[r2SCAN] In3 Pd12 Ta1 in No. 123, (114) slab: E_vac − E_F = 4.8 eV
[r2SCAN] N2 Nb1 Sm1 in No. 62, (012) slab: E_vac − E_F = 2.6 eV
[r2SCAN] Au3 Ba6 Sb1 in No. 11, (201̄) slab: E_vac − E_F = 2.7 eV
[r2SCAN+rVV10] In1 Mg1 Pt1 in No. 62, (012) slab: E_vac − E_F = 4.0 eV
[r2SCAN] Cu1 Zr2 in No. 12, (100) slab: E_vac − E_F = 3.9 eV
[r2SCAN] FeB-type YNi, (210) slab, without spin polarization: E_vac − E_F = 3.3 eV
[r2SCAN] pyrite-type PtBi₂ in No. 205, (100) slab: E_vac − E_F = 4.3 eV
[r2SCAN] Fe5Co4Ge in C2/m, (101) surface: E_vac − E_F = 4.8 eV
[r2SCAN+rVV10] antiperovskite Ca3SnO in Pm-3m, (100) surface: E_vac − E_F = 1.9 eV
[r2SCAN] Ca2 Ga3 in No. 63, (010) slab: E_vac − E_F = 2.8 eV
[r2SCAN] Ge4 La1 Na2 in No. 71, (001) slab: E_vac − E_F = 2.3 eV
[r2SCAN] Cr1 Hf1 Si1 in No. 62, (111) slab: E_vac − E_F = 3.8 eV
[r2SCAN] Fe3Ni in Cmmm, (010) surface: E_vac − E_F = 4.7 eV
[r2SCAN] Pt5 Sc1 Si1 in No. 123, (111) slab: E_vac − E_F = 4.9 eV
[r2SCAN] N4 Y1 Zr5 in No. 12, (401) slab: E_vac − E_F = 3.4 eV
[r2SCAN] Cu1 Ga2 Li2 in No. 166, (011̄5) slab: E_vac − E_F = 2.7 eV